C15 HfZn2 in #227, tantalum replacing hafnium (Ta_Hf), with 25% tantalum
functional: r2SCAN
remark: doubtful
density of states within about 0.4 eV of the Fermi level: 0.774 states/eV per atom

CoPd in #187, (11-20) facet, 5.3 Å thin film
functional: PBEsol
work function: 4.65 eV

Au4N3Br2Cl in #5
functional: PBE
density: 8.184 g/cm³
mean distance to the nearest neighbour: 2.171 Å
lattice constant a: 11.64 Å
lattice constant b: 5.307 Å
lattice constant c: 8.360 Å
β of the conventional cell: 126.3 °

CrB4 in Immm, (110) surface, 7.3 Å film
functional: PBEsol
remark: doubtful
work function: 5.30 eV

FeTeS in #14, (010) facet, 11.8 Å thin film
functional: BLYP
remark: doubtful: it includes the strain energy of another functional's geometry
surface energy: -0.11 J/m2

rutile MgF2 in P42/mnm, (101) surface, 7.7 Å film
functional: r2SCAN
theoretical smallest direct gap: 6.992 eV
measured: bulk MgF2 (P42/mnm): optical gap = 11.8 eV (single crystal)

YCI in #12, two-dimensional (2D) nanosheet, 1 monolayer
functional: PBE+D3(BJ)
work function: 4.36 eV

CsCl-type SiCo in #221, (110) facet, 17.7 Å thin film
functional: PBEsol
net magnetic moment: 0.24 μB/atom